Simulation summary

Crystal; Space group; Method; Remark; B/G; Longitudinal wave speed cL [km s⁻¹]; Transverse speed of sound [km s⁻¹]; Average sound velocity [km s⁻¹]; ΘD [K]; κ_min [W/m-K]
zirconium rhodium phosphide (Zr₆RhP₂); #189; r²SCAN; metallic, and in good metals electrons carry most of the heat; 2.07; 5.72; 3.10; 3.46; 385; 0.93
potassium erbium molybdenum oxide (KErMo₂O₈); #60; r²SCAN; -; 2.02; 3.60; 1.97; 2.20; 263; 0.68
SrNi₂GeN; #63; r²SCAN; metallic, and in good metals electrons carry most of the heat; 1.86; 5.40; 3.02; 3.36; 409; 1.1
KBS2O8; P4/ncc; r²SCAN; -; 1.36; 4.47; 2.72; 3.01; 385; 1.0